DFT results

Crystal	Symmetry	Case	Functional	Remark	Result	measured
Co₃Ge₂SiTi₃	P-62m	+0.5% (0001) biaxial strain	DFT-PBE	-	spin polarization around the Fermi energy 11.18 %; largest atomic spin magnetic moment 0.261 Bohr magnetons; E(ε) − E(0) 0.220 meV per atom; average of the two in-plane principal stresses (tension taken as positive) 0.943 GPa	-
B₄Co₃Fe₅	Cm	ε_biax = -2.4% in the (010) plane, all other strains zero	DFT (LDA)	-	spin polarization around the Fermi energy -12.96 %; largest atomic spin magnetic moment 1.444 Bohr magnetons; E(ε) − E(0) 23.88 meV per atom; average of the two in-plane principal stresses (tension taken as positive) -20.14 GPa	-
Ba₂NbO₆Ru	P4/mmm	+1.6% (110) biaxial strain	DFT-PBE	doubtful	spin polarization around the Fermi energy -37.65 %; largest atomic spin magnetic moment 0.984 Bohr magnetons	-
Co2Ni3Cu3	P4mm	-	DFT-PBEsol	-	spin polarization around the Fermi energy -65.19 %; largest atomic spin magnetic moment 1.590 Bohr magnetons	-
NbO₆RuSr₂	P4/mmm	+2% uniaxial deformation along [110], cell otherwise fixed	PW91	doubtful	spin polarization around the Fermi energy -52.12 %	-
Ag₃Co₃Fe₂	P4mm	uniaxial strain ε = +0.75% along [001]	DFT-PBEsol	doubtful	spin polarization around the Fermi energy -51.25 %	-
CoRu	R-3m	fixed CoFe cell	SCAN	doubtful	spin polarization around the Fermi energy -22.89 %	-
CrMnO₈V₂	C2/m	-1% (001) biaxial strain	DFT (LDA)	-	spin polarization around the Fermi energy 34.74 %; largest atomic spin magnetic moment 3.343 Bohr magnetons; E(ε) − E(0) 1.881 meV per atom; average of the two in-plane principal stresses (tension taken as positive) -2.433 GPa	-
brucite-type CoH₂O₂	-	-1% (0001) biaxial strain	rev-vdW-DF2	-	spin polarization around the Fermi energy -99.88 %; largest atomic spin magnetic moment 2.609 Bohr magnetons; E(ε) − E(0) 0.605 meV per atom; average of the two in-plane principal stresses (tension taken as positive) -1.652 GPa	-
La2ZnVO6	P4/mmm	-	DFT-PBEsol	-	spin polarization around the Fermi energy 74.29 %; largest atomic spin magnetic moment 0.770 Bohr magnetons	-
ReTe₄V	P-6m2	under 3 GPa	rVV10	-	spin polarization around the Fermi energy -33.49 %; largest atomic spin magnetic moment 0.626 Bohr magnetons	-
Co₆Ga₂Mn₃Sn	P-3m1	uniaxial strain ε = -3.6% along [0001]	DFT-PBE	doubtful: the average over energy may be far from the value at the Fermi level itself, and can even change the other way	spin polarization around the Fermi energy 64.54 %	-
Sr2RuTiO6	I4/m	-	DFT-PBEsol	doubtful	spin polarization around the Fermi energy -70.78 %	-
ScFe3Mn3Sn6	P6mm	+1.5% biaxial strain in the (0001) plane, other dimensions held	DFT-PBE	-	spin polarization around the Fermi energy -27.48 %; largest atomic spin magnetic moment 2.585 Bohr magnetons; E(ε) − E(0) 5.081 meV per atom; average of the two in-plane principal stresses (tension taken as positive) 3.519 GPa	-
Co₂FeNi	P4/mmm	-	DFT-PBE	-	spin polarization around the Fermi energy -67.49 %; largest atomic spin magnetic moment 2.669 Bohr magnetons; Drude plasma energy ħω_p averaged over directions 6.269 eV; in-plane Drude plasma frequency 6.201 eV; ħω_p,c 6.404 eV; direction-averaged resistivity scaling figure of merit (ρ_0λ) 6.755 10⁻¹⁶ Ω m²	-
Cu₂O₄SnZn	P-3m1	-2.4% (0001) biaxial strain	DFT-PBEsol	-	spin polarization around the Fermi energy -41.53 %; largest atomic spin magnetic moment 0.175 Bohr magnetons; E(ε) − E(0) 7.106 meV per atom; average of the two in-plane principal stresses (tension taken as positive) -3.498 GPa	-
perovskite O₃SrV	-	-	SCAN	doubtful	spin polarization around the Fermi energy 97.61 %; largest atomic spin magnetic moment 1.031 Bohr magnetons	-
FeLiO₂	P6₃mc	+0.75% (0001) biaxial strain	DFT-PBE	not the ground state	spin polarization around the Fermi energy 10.51 %; largest atomic spin magnetic moment 3.883 Bohr magnetons; E(ε) − E(0) 0.661 meV per atom; average of the two in-plane principal stresses (tension taken as positive) 2.045 GPa	unstrained FeLiO2 (tetragonal, I41/amd): ordered moment 4.5 μB (for Fe, 77 K)
Fe₂O₃	R-3c	-	DFT-PBEsol	-	spin polarization around the Fermi energy -98.51 %; largest atomic spin magnetic moment 0.939 Bohr magnetons	Fe2O3 (α, corundum, R-3c): ordered moment 5 μB (for Fe, approximate, neutron diffraction)
IrS₄V	P2₁/c	under 5 GPa	DFT-PBE	-	spin polarization around the Fermi energy 2.63 %; largest atomic spin magnetic moment 1.512 Bohr magnetons	-
O₆RuSr₂Zr	P4/mmm	uniaxial strain ε = -0.5% along [001]	DFT-PBEsol	-	spin polarization around the Fermi energy -0.15 %; longitudinal stress in uniaxial tension (+) or compression (−) -1.477 GPa	-
AuCoFe₃Pd	Amm2	-	DFT-PBEsol	doubtful	spin polarization around the Fermi energy -54.26 %	-
Au₂CoIn₃	P3m1	-	DFT-PBE	-	spin polarization around the Fermi energy -33.98 %; largest atomic spin magnetic moment 1.497 Bohr magnetons	-
BePb₂SrTi	P4/nmm	-1.5% (001) biaxial strain	MS2	-	spin polarization around the Fermi energy -15.59 %	-
CaCd₄Sb₄Ti	P2/m	-	DFT (r2SCAN)	-	spin polarization around the Fermi energy 61.44 %; largest atomic spin magnetic moment 1.502 Bohr magnetons	-
CdNi₃O₄	Pm-3m	-	DFT-PBE	doubtful	spin polarization around the Fermi energy -60.11 %; largest atomic spin magnetic moment 1.662 Bohr magnetons	-
CCo₂FeSn	P4/mmm	-	DFT-PBE	-	spin polarization around the Fermi energy 4.89 %; largest atomic spin magnetic moment 1.274 Bohr magnetons	-
GaLa₂O₆Ti	P4/mmm	-	r2SCAN+D3(BJ)-ATM	doubtful	spin polarization around the Fermi energy 69.00 %	-
CuFeP	P-62m	at 6 GPa	DFT-PBE	doubtful	spin polarization around the Fermi energy 4.69 %	-
LaMg₂Ni₉	R-3m	+0.5% (0001) biaxial strain	optB88-vdW	doubtful	spin polarization around the Fermi energy -17.28 %	-
HfVO4	P21/c	-	DFT-PBEsol	doubtful: the average over energy may be far from the value at the Fermi level itself, and can even change the other way	spin polarization around the Fermi energy 95.65 %	-
BaCaRu2O6	P4/mmm	-	DFT-PBE	-	spin polarization around the Fermi energy -4.75 %	-